First-principles data

α-cristobalite SiO2(101) surface with 4.9 single silanol groups per nm², loss peak (mostly the O-H stretch of weakly hydrogen-bonded OH bonded to Si; the lower in wavenumber of 2 such) in the infrared difference spectrum (after less before, reacting groups only, field normal to the surface, 20 cm-1 line width) of the step O-H* + Si(nPr)(OMe)3 → O-Si(nPr)(OMe)2* + MeOH, 1.6 nm² surface cell
functional: r²SCAN+rVV10
remark: such values missed their lab check in r2SCAN+rVV10; the product may have lower forms
harmonic vibrational frequency: 3696 cm^-1